DFT results

Au₂Sn₃Pb (space group P4₂/mcm); r²SCAN; volume per atom 26.0 Å³ per atom
YPt₄Ag (space group F-43m); PBEsol; ν_H 0.316; aggregate compressional wave velocity V_P 4.403 km s⁻¹; polycrystalline shear wave velocity 2.282 km s⁻¹; θ_D from the mean sound velocity 293.6 K
wolframite-type InVO4 (space group P2/c), +2.4% biaxial strain in the (001) plane; r²SCAN; electron effective mass m* 2.01 m_0
pyrochlore Ca₂Ru₂O₇; SevenNet-0 (machine-learned potential); volume per atom 12.4 Å³ per atom
Ba₇Bi₃O₂ (space group I4/mmm); optB88-vdW (remark: doubtful: it includes the strain energy of another functional's geometry); formation energy per atom -1.75 eV per atom
barium zinc oxide (space group P3₁21), (10-10)-plane biaxial strain: -2.4%; PBEsol; energy relative to the unstrained structure 7.769 meV/atom; mean in-plane stress (negative in compression) -3.045 GPa
2H-tantalum(IV) selenide (space group P6₃/mmc), under uniaxial strain of +2.4% in the [1-100] direction; rVV10; DOS within ~0.2 eV of E_F 0.874 states/eV per atom; energy relative to the unstrained structure 5.041 meV/atom; tension-positive uniaxial stress 2.957 GPa
lead orthogermanate (space group I4/mmm); r²SCAN; median optical transition energy 6.426 eV
Ga₂Al₃B₃As₈ (space group P-6m2); rev-vdW-DF2; optical reflectance for 589 nm light 35.47 %; index of refraction at 589 nm 2.414; k (589 nm) 1.819; index of refraction at 193 nm 1.181; k (193 nm) 2.251
MnRh₂Ni₆ (space group C2/m); PBEsol; cell length a 10.73 angstrom; b-axis length 3.530 angstrom; c-axis lattice parameter 5.656 angstrom; ρ_calc 10.02 g/cc; mean NN distance 2.471 angstrom; angle between the a and c axes of the conventional cell 108.6 deg
Sc₄MnRu (space group Pmmn); r²SCAN; DOS within ~0.4 eV of E_F 0.828 states/eV per atom; spin polarization near the Fermi level -8.98 %; max. atomic spin moment m_s 3.878 μB
Cu₄Cl₂IBr (space group I-4); HSE06; ρ_calc 4.799 g/cc; mean NN distance 2.424 angstrom; cell length a 5.675 angstrom; c-axis lattice parameter 11.43 angstrom; ⟨d⟩ from the Cu site to its 4 NNs 2.466 angstrom
SrLaAlO4 (space group I4mm); WC; formation energy per atom -3.38 eV per atom
C₄H₁₁NO₂Te (space group Pmn2₁), P = 6 GPa; r²SCAN+D3(BJ); volume per atom 7.1 Å³ per atom
Sr3V2Se7 (space group I4/mmm), at 3 GPa; PBEsol; magnetic moment per atom 0.18 Bohr magnetons per atom
Nb4CrCN4 (space group I4mm); r²SCAN; magnetic moment per atom 0.25 Bohr magnetons per atom
B20 chromium monogermanide, parallel spin configuration; HSE06; calculated band gap E_g 0.00 eV
SrSnS3 (space group Pm-3m); r²SCAN-L; DOS within ~0.2 eV of E_F 0.425 states/eV per atom
Cr₃GaN (space group Cmcm); PBEsol (remark: doubtful); DOS within ~0.2 eV of E_F 0.990 states/eV per atom; spin polarization near the Fermi level -9.79 %; modulus of rigidity (Hill average) 95.85 GPa; E_Hill 239.7 GPa; max. atomic spin moment m_s 0.773 μB; ν_H 0.250
Sr₂Ni₆Sn (space group C2/m); HSE03; volume per atom 16.8 Å³ per atom
Fe₃Pb₂ (space group R-3m); PBEsol; ρ_calc 11.54 g/cc; mean NN distance 2.585 angstrom; cell length a 5.394 angstrom; c-axis lattice parameter 19.94 angstrom; ⟨d⟩ from the Pb site to its 9 NNs 2.835 angstrom
WMoPAs₃ (space group Cm); r²SCAN+SOC; DOS within ~0.2 eV of E_F 0.280 states/eV per atom
bismuth indate (space group Pcca); revTPSS (remark: doubtful: it includes the strain energy of another functional's geometry); formation energy per atom -1.33 eV per atom
NbGeC₂ (space group P3m1), (0001)-plane biaxial strain: +2%; r²SCAN; DOS within ~0.4 eV of E_F 0.299 states/eV per atom; energy relative to the unstrained structure 11.65 meV/atom; mean in-plane stress (negative in compression) 7.083 GPa
praseodymium oxysulphide (space group P-3m1), (11-20)-plane biaxial strain: +1.5%; PBEsol; cell length a 3.917 angstrom; c-axis lattice parameter 6.780 angstrom; ρ_calc 6.461 g/cc; mean NN distance 2.443 angstrom; shortest bond length from Pr to its first coordination sphere 2.319 angstrom; distance from praseodymium to the furthest atom in its first coordination sphere 2.363 angstrom [experimental value: unstrained Pr2O2S (hexagonal, P-3m1): a = 3.974, c = 6.825 Å, density = 6.16 g/cm³]
double perovskite Ba₂YSbO₆ (space group Fm-3m); BLYP (remark: doubtful: it includes the strain energy of another functional's geometry); formation energy per atom -2.73 eV per atom
FeRhPt₄ (space group Amm2), cell parameters taken from FeRhNi₄; r²SCAN; magnetic moment per atom 0.75 Bohr magnetons per atom
CsVCl₆ (space group C2/m); PBEsol; formation energy per atom -1.32 eV per atom
Ta₂Ir₅Rh (space group Amm2); PET-OMat-S (machine-learned potential); bulk modulus K 326 GPa
Ga₃AlPBi₃ (space group Pmm2); MACE-MPA-0 (machine-learned potential); volume per atom 29.4 Å³ per atom
Cd₂SO₄ (space group P2/c); r²SCAN+D3(BJ); formation energy per atom -1.34 eV per atom
Y₄N₃ (space group R-3m); WC; DOS within ~0.2 eV of E_F 0.226 states/eV per atom